Calculated properties

## α-cristobalite SiO2(101) with 4.9 single silanols per nm², reaction O-H* + SiMe3(NHSiMe3) → O-SiMe2(NHSiMe3)* + CH4 (first ligand exchange), 1.63 nm² cell
RPBE//r2SCAN+rVV10 results
remark: r2SCAN+rVV10 missed its lab check on barriers
activation barrier (from the adsorbed state): 1.98 eV
transition-state energy (relative to the separated reactants): 2.24 eV
reverse barrier (from the adsorbed products): 3.40 eV
overall barrier (largest rise from any state to a later one, desorption included): 2.24 eV